Within LAK on r2SCAN geometries, a Ga atom (bonded to 4 O at 1.83 to 1.93 Å) in amorphous InGaZnO4 with a low mass density of 5.24 g cm⁻³ (defect-free, quenched sample 8) (remark: such values missed their lab check; a learned potential made the glass) is found to have a C_Q (e²qQ/h) of ⁷¹Ga of -11.3 MHz.